orthorhombic LaCoSn2 (No. 63), element: Co by r2SCAN, with a core hole -> mean Co 2p3/2 binding energy with a core hole 777.60 eV, range of the Co 2p3/2 binding energies over the sites 0.00 eV